According to PBEsol, Ti2AgCu (#99) (remark: without LO-TO splitting) has a highest phonon wavenumber at q = 0 (without LO–TO splitting) of 304 cm^-1.
According to LDA, Sn2CGe (#160) (remark: without LO-TO splitting) has a highest phonon wavenumber at q = 0 (without LO–TO splitting) of 542 cm^-1.